DFT results

According to PBEsol, MgGePAs (I212121) has a polycrystalline transverse sound velocity of 2.748 km s⁻¹ and an elastic-constant Debye temperature T$_D$ of 320.7 K. At the HSE06 level, pyrochlore Y$_2$Hf$_2$O$_7$ (remark: doubtful: it includes the strain energy of another functional's geometry) shows a formation energy per atom of -3.68 eV/atom. At the r2SCAN level, Cd2Zn3S3Se2 (Imm2) (+1% biaxial strain in the (010) plane) shows a strain-induced change in total energy of 1.642 meV atom⁻¹ and a ⟨σ$_∥$⟩ (tension positive) of 1.135 GPa. At the EV93 level, Ge1 Mg3 P4 Rb2 (C222) shows a theoretical band-gap energy of 1.33 eV.